Computed values

Formula & Space group & lab value & Functional & Formation energy [eV/atom] \\
\hline
yttrium zirconium nitride (Y$_{4}$ZrN$_{5}$) & I4/m, No. 87 & - & DFT-r2SCAN & -1.97 \\
YSiO & R$\bar{3}$m, No. 166 & - & DFT-PBEsol & -2.19 \\
MgZrN2 & R-3m & - & DFT-r2SCAN & -1.60 \\
HgBe$_{7}$Po$_{6}$Te$_{2}$ & C2, No. 5 & - & DFT-r2SCAN & -0.18 \\
BaZr$_{6}$Sn intermetallic & Cmcm, No. 63 & - & DFT-r2SCAN & -0.16 \\
NaBiTeS & P21/m & - & r²SCAN+rVV10 & -0.74 \\
magnesium indium nitride (Mg$_{2}$InN) & P6$_{3}$/mmc, No. 194 & - & DFT-r2SCAN & -0.51 \\
GeSi & R$\bar{3}$m, No. 166 & - & DFT-r2SCAN & 0.01 \\
calcium lead sulfide (Ca$_{4}$PbS$_{5}$) & I4/m, No. 87 & - & r²SCAN+rVV10 & -2.11 \\
lutetium niobium oxide (Lu$_{3}$NbO$_{7}$) & P1, No. 1 & - & DFT-r2SCAN & -3.60 \\
TiGeO$_{3}$ & R$\bar{3}$, No. 148 & - & r²SCAN+U & -2.46 \\
Ca2Fe2O5 & Pbam & Ca2Fe2O5 (Pnma): formation enthalpy = -2133.8 kJ/mol, or -2.4573 eV/atom (298 K) & r²SCAN+U & -2.41 \\